When Ga<sub>2</sub>InN<sub>3</sub> [Cm] is calculated with PET-OMAD-S+D3(BJ) (machine-learned potential), the cell volume per atom is 12.5 A^3/atom.
We ran GFN1-xTB (tight binding) on BN [Fmm2] (+2.4% uniaxial strain along [100]) and found that its energy difference ΔE with respect to the unstrained lattice is 12.28 meV/atom and its longitudinal stress in uniaxial tension (+) or compression (−) is 17.45 GPa.
We ran LDA on GeO<sub>8</sub>SiSn<sub>4</sub> [P3m1] and found that its computed minimum vertical band gap is 1.503 eV.
When SSe<sub>2</sub>Zn<sub>3</sub> [I-4m2] (-1% uniaxial strain along [001]) is calculated with GGA-PBEsol, the lattice constant a is 3.937 Å, the unit cell dimension c is 16.46 Å, the density ρ is 5.028 g/cm^3, the average nearest-neighbor distance is 2.385 Å, the shortest S–neighbor distance in the first coordination shell is 2.344 Å and the longest S–X distance (X = first-shell neighbor) is 2.344 Å.
We ran GGA-PBEsol on AlNbO<sub>4</sub> [P-4m2] and found that its ΔE<sub>f</sub> is -2.73 eV/atom.
We ran LDA on BInSb<sub>2</sub> [R3m] and found that its D(E) averaged from about 0.2 eV below to about 0.2 eV above E<sub>F</sub> is 0.208 states/eV per atom and its average Fermi velocity is 4.739 10⁵ m/s.
We ran HSE06@PBE on a sheet of H<sub>2</sub>O<sub>2</sub>Zn and found that its valence band maximum below the vacuum level is 5.64 eV.
When CsCl-type LiHg [Pm-3m] (+1.5% uniaxial strain along [110], other dimensions held) is calculated with rVV10, the D(E) averaged from about 0.2 eV below to about 0.2 eV above E<sub>F</sub> is 0.328 states/eV per atom, the average Fermi velocity is 11.24 10⁵ m/s, the energy difference ΔE with respect to the unstrained lattice is 0.691 meV/atom and the longitudinal stress in uniaxial tension (+) or compression (−) is 0.779 GPa.
We ran LDA on hawleyite (CdS) (-1.5% biaxial strain in the (001) plane) and found that its energy difference ΔE with respect to the unstrained lattice is 2.216 meV/atom and its average in-plane normal stress (+ tensile, − compressive) is -0.768 GPa.
We ran GGA-PBEsol on GeSi<sub>3</sub> [R3m] (+1.5% biaxial strain in the (0001) plane) and found that its energy difference ΔE with respect to the unstrained lattice is 5.718 meV/atom and its average in-plane normal stress (+ tensile, − compressive) is 2.945 GPa.
We ran GGA-PBEsol on AuInS<sub>3</sub> [Cc] (+0.75% biaxial strain in the (001) plane) and found that its energy difference ΔE with respect to the unstrained lattice is 0.150 meV/atom and its average in-plane normal stress (+ tensile, − compressive) is 0.346 GPa.
We ran PET-OMat-S+D3(BJ) (machine-learned potential) on In2Ga2Se3Te [P3m1] and found that its elastic modulus C<sub>44</sub> is 9.33 GPa.